| crystal | space group | case | theory | remark | highest Γ-point phonon frequency [cm^-1] |
|---|---|---|---|---|---|
| CdZrCSe | P3m1 | ε_[0001] = +2%, uniaxial | PBE | without LO-TO splitting | 728 |